Simulation summary

Crystal	Space group	Case	Functional	Density of states within about 0.4 eV of the Fermi level [states/eV per atom]
NiCu3	#12	neutral Cu-site vacancy (site 2 of 3), 32-atom cell	DFT-HSE06	0.236
Zr4Ti2NbN7	R-3m	C substituting for N (site 3 of 4), 14.3% C	r²SCAN-L	0.382
LaNi2Pt2Ga6	#38	-	DFT-r2SCAN	0.364
Pd3Au13	#38	neutral Au-site vacancy (site 3 of 7), 32-atom cell	r²SCAN+D3(BJ)-ATM	0.303
Hf2ZrTiN4	#156	-	DFT-r2SCAN	0.276
Ta4AuSiC2	#187	-	r²SCAN+SOC	0.395
La2Au2Al	#127	neutral Au-site vacancy, 30-atom cell	DFT-HSE06	0.625
La2YSb2	P4/mbm	Si substituting for Sb, 1 in 16	DFT-HSE06	0.664
4H(b)-TaSe2	-	-	DFT (LDA)	0.562
La8SiSb5	#82	-	HSE03	0.813
In4SbSe3	I4/mmm	neutral Se vacancy (site 1 of 2), 32-atom cell	DFT-PBEsol	0.309
HfZr2TaSe8	C2/m	-	optB86b-vdW	0.318